Simulation summary

At the GFN1-xTB (tight binding) level, zirconium(IV) sulfide [Pbca] shows a lowest optical phonon at the zone centre (negative if imaginary) of 61.49 cm⁻¹. At the r²SCAN level, MgHg₃Te₄ [P-4m2] shows a lowest optical phonon at the zone centre (negative if imaginary) of 16.66 cm⁻¹. At the GGA-PBEsol level, Rb₃NbO₄ [Imm2] shows a lowest optical phonon at the zone centre (negative if imaginary) of -77.10 cm⁻¹, a mean electronic relative permittivity of 2.718 and a long-wavelength refractive index (mean over directions) of 1.649. According to EAM (force field), D022 TaNi₃ [I4/mmm] ((100)-plane biaxial strain: +2.4%, cell clamped out of plane) has a lowest optical phonon at the zone centre (negative if imaginary) of 140.9 cm⁻¹. At the DFT-LDA level, germanium(II) oxide [Imm2] (P = 4 GPa) shows a lowest optical phonon at the zone centre (negative if imaginary) of 129.1 cm⁻¹. At the HSE level, CuZn₂GaTe₄ [I-42m] shows a lowest optical phonon at the zone centre (negative if imaginary) of 57.56 cm⁻¹. According to GGA-PBEsol, Zn₄S₃Se [Pmm2] has a lowest optical phonon at the zone centre (negative if imaginary) of 67.21 cm⁻¹, a mean electronic relative permittivity of 6.414 and a long-wavelength refractive index (mean over directions) of 2.533. At the GGA-PBEsol level, Sr2ZnSbAs [Cmc21] shows a lowest optical phonon at the zone centre (negative if imaginary) of 43.67 cm⁻¹, a mean lattice thermal conductivity at 300 K of 1.341 W/(m K) and a mean lattice thermal conductivity at 300 K with a single isotope of each element of 1.349 W/(m K).